- gas-phase proton-transfer reaction ZrHF<sub>3</sub> + H<sub>2</sub> → ZrH<sub>2</sub>F<sub>2</sub> + HF: ωB97X-D3(BJ) reacting Zr-F bond length in reactant 1 1.90 Å, Zr-F Mayer BO (reacting bond, reactant 1) 0.94, Zr partial charge in the first reactant (Hirshfeld scheme) 0.95 e, reactive hydrogen–hydrogen bond length in the second reactant 0.76 Å, H–H Mayer BO (reacting bond of reactant 2) 1.00